Crystal	Space group	Case	Method	Remark	Result
wurtzite AlN	P63mc	Mg on Al's site, net spin 1 μB at charge 0 and 0 μB at charge -1	HSE06 + one-dimensional multiphonon theory	from an extrapolated curve; near or past the s-wave limit, so it only shows fast capture; such values missed their lab check badly, and real capture can be far faster	direct multiphonon hole capture cross-section at 300 K, charge state -1 1.7e-12 cm²; direct multiphonon hole capture cross-section at 150 K, charge state -1 3.4e-12 cm²; direct multiphonon hole capture cross-section at 450 K, charge state -1 1.1e-12 cm²; Cp (300 K, direct multiphonon capture, defect charge q = -1 before capture) 1.6e-05 cm³/s; Ea(σp) near 300 K, q = -1 before capture -0.03 eV
elementary step SiCl3OC(CH3)(CHC(CH3)(O))* → acac* + SiCl3* over the Co/Si-terminated CoSi2(110) slab	-	acac: acetylacetonate	harmonic transition-state theory on rev-vdW-DF2	this method missed its lab check on barriers; a lower, chelated state may have been missed; only an estimate, as no saddle converged	lg(k_fwd/s⁻¹) at 200 °C 6.9; lg(k_fwd/s⁻¹) at 300 °C 7.8; lg(k_fwd/s⁻¹) at 400 °C 8.5
Ni2Al3	P-3m1	bound P–vacancy pair, with the vacancy on the Al site,, most stable of the nonequivalent Al vacancy sites	RPBE on rescaled r2SCAN geometries	not checked against measurements; includes the vacancy's move to another kind of site	log₁₀ cv for 50% P trapping at 100 °C (cv in vacancies per host atom) -43.3; log₁₀ cv for 50% P trapping at 400 °C (cv in vacancies per host atom) -24.3; log₁₀ cv for 50% P trapping at 800 °C (cv in vacancies per host atom) -15.4
pristine β-Si3N4(0001)	-	Si atom (in H6NSi3; bonded to 2 H and N, and to N of the surface; Si-N 1.72 Å, Si-surface N 1.69 Å) of reacted trisilylamine (split into H6NSi3 (on N and Si) and 3 × H (on Si)), θ = 0.67 nm⁻²	r2SCAN on r2SCAN+rVV10 geometries	the surface is metastable, as it has a lower form; other products may be lower	Si Bader charge (ground state) 2.84 e; Bader charge on core-ionised Si, counting the hole's positive charge 2.31 e; increase in the adsorbate's Bader electron population with the core hole (an overestimate of the charge transfer) 0.55
β-gallium oxide	C2/m	vacancy-S pair (VGa–SO), charge -3, on the Ga site with 4 O at 1.84 to 1.87 Å, the Ga site with 4 O at 1.84 to 1.87 Å, the Ga site with 4 O at 1.84 to 1.87 Å and the O site with 3 Ga at 1.84 to 1.94 Å, atom: S with 2 Ga at 2.23 Å and 1 O at 2.88 Å, part of the defect	r2SCAN ΔSCF	such values missed their lab check, which had only other elements	S 2p BE shift referenced to the sulfur-on-oxygen defect with charge 0 -2.00 eV; initial-state contribution to the S 2p core-level shift relative to substitutional S on the O site in charge state 0 -1.90 eV; final-state relaxation contribution to the S 2p BE shift (reference: S on the O sublattice at charge 0) -0.10 eV
gallium nitride (GaN)	-	B-Al pair (BGa–AlGa), charge +1, Cs symmetry, local vibrational mode: the 7th highest of 10 found about its light atoms, in a phonon gap	r²SCAN	its lab check passed, but had no case like this; further local modes may be missing	harmonic vibrational frequency shift on substituting ¹⁰B for the defect's ¹¹B 3.1 1/cm
monoclinic ZrO2	P21/c	Cl on O's site next to Sc on Zr's site, charge -1, spin 1/2, on the O site with 3 Zr at a mean 2.09 Å, about C1 symmetry, nucleus: Zr with 7 O at 2.07 to 2.28 Å, 3.14 Å from the atom with the most spin	r2SCAN on HSE06 geometries	hardly checked against measurements for such a metal; the orbital term is left out, and may be large; the isotropic part lacks core polarization; in a test radical the isotropic part was over 25% off the all-electron value	anisotropic component (A∥ − A_iso)/2 of the ⁹¹Zr hyperfine tensor -6.42 MHz
reaction CpNi(C3H5)(g) + GeH4(g) → CpNiH(g) + GeH3CH2CHCH2(g)	-	-	r2SCAN-D4//ωB97X-D3(BJ)	not checked against measurements	H(products) − H(reactants) at 298 K 152.7 kJ mol⁻¹
ordered Hf0.5Zr0.5O2	Pc	Sb incorporated on the Hf sublattice (SbHf), polar orthorhombic phase, Hf and Zr in alternate (001) planes, charge 0, spin 1/2, about C1 symmetry, nucleus: O with 1 Hf at 2.06 Å and 2 Zr at 2.06 to 2.18 Å, 2.59 Å from the atom with the most spin	r2SCAN on HSE06 geometries	this charge is never the stable one	nuclear quadrupole coupling constant of ¹⁷O -1.40 MHz; net spin within the atom's Voronoi cell 0.046 electrons
amorphous Ga-Zn-O with Ga:Zn = 1:1	-	Ga atom (with a share of the trapped electrons; neighbours O at 1.88, 1.90 and 1.99 Å; nearest metal Zn at 2.34 Å; 4.6 Å from the defect) at interstitial H (charge -1; as a hydroxyl; nearest metals Zn at 2.5 Å, Zn at 2.6 Å, Zn at 3.0 Å, Ga at 3.0 Å and Zn at 3.2 Å)	LAK on r2SCAN geometries	such values missed their lab check; a learned potential made the glass; metals trap two of the electrons	⁷¹Ga QCC (C_Q) -33.5 MHz; ηQ 0.51
non-crystalline In–Ga–Zn oxide with [In]:[Ga]:[Zn] = 1:4:1	-	O atom (neighbours Ga at 1.82 Å (which has 4 O), Ga at 1.87 Å (5 O), Zn at 1.94 Å (4 O)), no defects, quench #6, broadening = 1 eV, energy calibrated to expt. ZnO peak	r2SCAN with half a core hole	such values missed their lab check; a learned potential made the glass	O K-edge onset energy (σ = 0.25 Mb) 532.42 eV; centroid energy of the O K-edge absorption spectrum between 528 and 548 eV 539.24 eV; oxygen K-edge absorption peak energy (1st of 3 peaks) 536.8 eV; O K-edge XAS peak position (peak 2 of 3) 538.8 eV; O K-edge XANES peak position (peak 3 of 3) 541.5 eV
TaN/o-Hf0.5Zr0.5O2/TaN stack in short circuit ((001)-oriented Pca2_1 film, Ta-terminated (111) electrodes)	-	8 cation planes thick, ordered alloy, rock-salt TaN strained to fit the film, abrupt single-domain model, polarization counted from cubic fluorite, with 1/2 O removed and 1/2 N added for each outermost cation at its top interface, at the top electrode	RPBE on r2SCAN+rVV10 geometries	the same calculation in r2SCAN+rVV10 missed its lab check; an electrode reconstructed; a band edge is near the Fermi level in r2SCAN+rVV10, so carriers may spill into the film; electrons in the film probably pin an interface's barrier; includes any change in the interface's bonding	change in electron Schottky barrier height on polarization reversal (P away from minus toward the electrode) 1.05 eV